First-principles data

Task: estimate the PET-OMat-S (machine-learned potential) result for the Zn₂NI (001) surface in Pnma (11.8 Å film).
Answer: surface energy γ 0.6 J/m^2